Crystal	Symmetry	Case	Functional	Remark	Result
chromium palladium oxide (CrPd₂O₆)	-	neutral vacant O site (next to 1 Cr and 2 Pd) in a sheet, periodic cell with 27 atoms	r2SCAN meta-GGA	doubtful: the run may have ended in a false, metastable or unconverged electronic or spin state	ionization energy 7.4 eV
BaMg2Au	-	(001) film, about 13 Å thick (on the ordered crystal's own axes), with Li for the outermost Mg	HSEsol	-	work function 2.8 eV
tetragonal Ba-Sr-Zn compound BaSr₃Zn₂	#99	-	MS-B86bl	-	density of states within about 0.4 eV of the Fermi level 0.909 states/eV per atom
monoclinic barium calcium nitride (BaCaN₄)	#5	-	DFT (PBEsol)	-	density of states within about 0.4 eV of the Fermi level 0.459 states/eV per atom
chalcopyrite cadmium silicon diphosphide(110) surface	-	d_slab = 18.0 Å	r2SCAN meta-GGA	-	ionization energy 5.7 eV
trigonal Ir-Rh-Co compound IrRh₆Co₇	#156	-	optB86b-vdW	-	density of states within about 0.4 eV of the Fermi level 1.312 states/eV per atom; spin polarisation near the Fermi level -7.06 %; largest spin moment on one atom 1.767 μB
trigonal CdZn₃Se₂Te₂(11-20) surface	#156	d_slab = 8.4 Å	HISS	-	calculated smallest direct gap 2.867 eV
triclinic magnesium silver indium telluride (MgAgInTe₃)	#1	-	HSE06 hybrid DFT	-	calculated band gap 1.2 eV